1. monoclinic GaAl$_5$As$_5$Sb (#6), neutral Al vacancy defect (site 5 of 5), 48-atom supercell, elemental reference states: DFT (PBEsol) defect formation energy 3.25 eV
2. trigonal ZrPt$_3$Se$_5$Te$_3$ (#156), neutral Se vacancy defect (site 3 of 5), 36-atom supercell, elemental reference states: r2SCAN+rVV10 defect formation energy 2.04 eV
3. monoclinic Al$_8$PAs$_3$Sb$_4$ (#6), neutral Al vacancy defect (site 5 of 8), 32-atom supercell, elemental reference states: DFT (r2SCAN) defect formation energy 2.76 eV
4. tetragonal SrY$_3$In$_4$ (#123), neutral Sr vacancy defect, 32-atom supercell, elemental reference states: DFT (r2SCAN) defect formation energy 1.41 eV
5. trigonal Ti$_3$Mo$_3$Ge$_2$Si (#157), neutral Mo vacancy defect, 27-atom supercell, elemental reference states: DFT (LDA) (remark: doubtful: it includes the strain energy of another functional's geometry) defect formation energy 1.78 eV
6. orthorhombic Cd$_4$Hg$_3$Te$_7$ (#44), neutral interstitial Cd, 28-atom supercell, elemental reference states: DFT (PBEsol) defect formation energy 0.66 eV
7. orthorhombic GaAl$_5$P$_3$As$_3$ (#25), neutral Al vacancy defect (site 1 of 5), 24-atom supercell, elemental reference states: SevenNet-l3i5 (machine-learned potential) defect formation energy 2.78 eV
8. monoclinic SnGeSi$_3$ (#12), neutral Sn vacancy defect, 30-atom supercell, elemental reference states: DFT (PBEsol) defect formation energy 1.48 eV
9. Tl2PbZrS4 (C2/c), neutral Zr-on-Pb antisite, 32-atom cell, from the pure elements: DFT (r2SCAN) defect formation energy -1.12 eV
10. triclinic Zr$_2$TaSe$_5$Te (#1), neutral Ta vacancy defect, 36-atom supercell, elemental reference states: r2SCAN+D3(BJ) defect formation energy 2.83 eV
11. TaNb5As3P3 (Imm2), neutral P vacancy (site 1 of 3), 48-atom cell, from the pure elements: DFT (r2SCAN) defect formation energy 4.50 eV
12. TiV5Sb2 (P-4m2), neutral V-on-Ti antisite, 32-atom cell, from the pure elements: DFT (LDA) (remark: doubtful: it includes the strain energy of another functional's geometry) defect formation energy 0.30 eV